Calculated properties

PBE run on trigonal ordered HgS0.5Se0.5 in P3m1, trigonal, (11-20)-oriented surface, 8.7 Å thick finished: surface energy = 0.1 J/m2
MACE-MPA-0 (machine-learned potential) run on monoclinic CoNiAl2 in P2_1, monoclinic, (100)-oriented surface, 4.6 Å thick finished: surface energy = 1.9 J/m2